First-principles data

derived from AMSET without the carriers' screening of phonons (r2SCAN's bands fitted to HSE06's, with spin-orbit coupling), and from the phonons' Boltzmann equation (r2SCAN+rVV10) gives BaCu₂GeSe₄ (space group P3₁21) a maximum n-type thermoelectric figure of merit at 600 K (κL scaled from 300 K) of 0.56.
derived from AMSET without the carriers' screening of phonons (r2SCAN's bands fitted to HSE06's, with spin-orbit coupling), and from the phonons' Boltzmann equation (r2SCAN+rVV10) gives ZnRh2Se4 (space group Fd-3m) (temperature: 300) a maximum n-type thermoelectric figure of merit at 600 K (κL scaled from 300 K) of 0.79.
derived from AMSET without the carriers' screening of phonons (r2SCAN's bands fitted to HSE06's, with spin-orbit coupling), and from the phonons' Boltzmann equation (r2SCAN+rVV10) predicts that Zn₂Sn₃Te₅ (space group R3m) (temperature: 600, bands: hse06, carriers: electrons, doping: 19) has a maximum n-type thermoelectric figure of merit at 600 K (κL scaled from 300 K) of 0.92.
derived from AMSET without the carriers' screening of phonons (r2SCAN's bands fitted to HSE06's, with spin-orbit coupling), and from the phonons' Boltzmann equation (r2SCAN+rVV10) gives Ag₃TaTe₄ (space group P4̄3m) (temperature: 300) a maximum n-type thermoelectric figure of merit at 600 K (κL scaled from 300 K) of 0.85.
derived from AMSET without the carriers' screening of phonons (r2SCAN's bands fitted to HSE06's, with spin-orbit coupling), and from the phonons' Boltzmann equation (r2SCAN+rVV10) gives Sr₃LaBi₃ (space group P2₁3) (temperature: 300) a maximum n-type thermoelectric figure of merit at 600 K (κL scaled from 300 K) of 0.68.
derived from AMSET without the carriers' screening of phonons (r2SCAN's bands fitted to HSE06's, with spin-orbit coupling), and from the phonons' Boltzmann equation (r2SCAN) predicts that Cu₂ZnSiSe₂S₂ (space group C2) has a maximum n-type thermoelectric figure of merit at 600 K (κL scaled from 300 K) of 0.12.
derived from AMSET without the carriers' screening of phonons (r2SCAN's bands fitted to HSE06's, with spin-orbit coupling), and from the phonons' Boltzmann equation (r2SCAN+rVV10) gives KTlIn₂TeSe₃ (space group P2₁) (temperature: 600, bands: hse06, carriers: electrons, doping: 19) a maximum n-type thermoelectric figure of merit at 600 K (κL scaled from 300 K) of 1.18.
derived from AMSET without the carriers' screening of phonons (r2SCAN's bands fitted to HSE06's, with spin-orbit coupling), and from the phonons' Boltzmann equation (r2SCAN+rVV10) predicts that OsW₂Te₄ (space group P1̄) (temperature: 300) has a maximum n-type thermoelectric figure of merit at 600 K (κL scaled from 300 K) of 0.71.
derived from AMSET without the carriers' screening of phonons (r2SCAN's bands fitted to HSE06's, with spin-orbit coupling), and from the phonons' Boltzmann equation (r2SCAN+U+rVV10) gives CsNi2CoO6 (space group P-31m) (temperature: 300) a maximum n-type thermoelectric figure of merit at 600 K (κL scaled from 300 K) of 0.010.
derived from AMSET without the carriers' screening of phonons (r2SCAN's bands fitted to HSE06's, with spin-orbit coupling), and from the phonons' Boltzmann equation (r2SCAN+rVV10) predicts that Tl₄Si₂Te₅Se (space group P1̄) has a maximum n-type thermoelectric figure of merit at 600 K (κL scaled from 300 K) of 1.46.